{"compound": "In3Ga3STe5", "system": "neutral Te-on-S antisite in a sheet, 60-atom cell, from the pure elements", "method": "DFT (PBEsol)", "defect formation enthalpy ΔHf [eV]": 0.4}
{"compound": "ZrPd14Au", "space_group": "P4/mmm", "system": "neutral Pd vacancy (site 1 of 5), 32-atom cell, from the pure elements", "method": "HSE06 hybrid DFT", "remark": "doubtful: it includes the strain energy of another functional's geometry", "defect formation enthalpy ΔHf [eV]": 1.8}
{"compound": "Ga₄In₄SSe₇", "space_group": "P1, triclinic", "system": "neutral S-on-Se antisite defect (site 1 of 7), 32-atom cell, μi = μi(pure element)", "method": "PET-OMAD-S+D3(BJ) (machine-learned potential)", "defect formation enthalpy ΔHf [eV]": -0.3}
{"compound": "Ge₃Si₂", "space_group": "C2/c, monoclinic", "system": "neutral interstitial Ge, supercell of 50 atoms, under germanium-rich conditions", "method": "DFT-LDA", "remark": "doubtful: it includes the strain energy of another functional's geometry", "defect formation enthalpy ΔHf [eV]": 3.1}
{"compound": "BiIn₇Au₄", "space_group": "P-43m, cubic", "system": "neutral interstitial Au, 24-atom cell, μi = μi(pure element)", "method": "AM05", "remark": "doubtful: it includes the strain energy of another functional's geometry", "defect formation enthalpy ΔHf [eV]": 0.6}
{"compound": "MoTiZr₃C₅", "space_group": "Cm, monoclinic", "system": "neutral Ti-on-Zr antisite defect (site 3 of 3), 30-atom cell, μi = μi(pure element)", "method": "r2SCAN meta-GGA", "remark": "doubtful: it includes the strain energy of another functional's geometry", "defect formation enthalpy ΔHf [eV]": 0.0}
{"compound": "AgScTe₂", "space_group": "R3m, rhombohedral", "system": "neutral vacant Ag site, 28-atom cell, μi = μi(pure element)", "method": "DFT-LDA", "remark": "doubtful: it includes the strain energy of another functional's geometry", "defect formation enthalpy ΔHf [eV]": 0.2}
{"compound": "BaPt2As2", "space_group": "I4/mmm", "system": "neutral Pt vacancy, 25-atom cell, from the pure elements", "method": "BEEF-vdW", "remark": "doubtful: it includes the strain energy of another functional's geometry", "defect formation enthalpy ΔHf [eV]": 1.3}
{"compound": "Mg5Zn", "space_group": "P4/mmm", "system": "neutral Mg vacancy (site 2 of 3), 54-atom cell, Zn-rich", "method": "HSE06 hybrid DFT", "remark": "doubtful: it includes the strain energy of another functional's geometry", "defect formation enthalpy ΔHf [eV]": 0.9}
{"compound": "LaBaTe₂", "space_group": "P6₃/mmc, hexagonal", "system": "neutral vacant La site, 32-atom cell, μi = μi(pure element)", "method": "MACE-MPA-0 (machine-learned potential)", "defect formation enthalpy ΔHf [eV]": 1.9}
{"compound": "Pd₃K₂Se₄", "space_group": "Fddd, orthorhombic", "system": "neutral vacant K site, 36-atom cell, μi = μi(pure element)", "method": "DFT (PBEsol)", "defect formation enthalpy ΔHf [eV]": 2.5}
{"compound": "Pd₉WMg₂", "space_group": "P4/mmm, tetragonal", "system": "neutral vacant Mg site, 48-atom cell, μi = μi(pure element)", "method": "PET-OMAD-S (machine-learned potential)", "defect formation enthalpy ΔHf [eV]": 3.2}
{"compound": "In₃Rh₂Ti₃", "space_group": "P-62m, hexagonal", "system": "neutral In-on-Ti antisite defect, 24-atom cell, μi = μi(pure element)", "method": "HSE06 hybrid DFT", "remark": "doubtful: it includes the strain energy of another functional's geometry", "defect formation enthalpy ΔHf [eV]": 1.4}
{"compound": "AlPS₄", "space_group": "C2/m, monoclinic", "system": "neutral interstitial P, 48-atom cell, μi = μi(pure element)", "method": "PBEsol+D3(BJ)", "remark": "doubtful: it includes the strain energy of another functional's geometry", "defect formation enthalpy ΔHf [eV]": 2.1}
{"compound": "CaPd2GeSi", "space_group": "P4/nmm", "system": "neutral Ca vacancy, 30-atom cell, from the pure elements", "method": "optB88-vdW", "remark": "doubtful: it includes the strain energy of another functional's geometry", "defect formation enthalpy ΔHf [eV]": 3.4}
{"compound": "SnGe₂Si₄", "space_group": "R3m, rhombohedral", "system": "neutral vacant Si site (site 2 of 8), 42-atom cell, μi = μi(pure element)", "method": "DFT-LDA", "remark": "doubtful: it includes the strain energy of another functional's geometry", "defect formation enthalpy ΔHf [eV]": 1.7}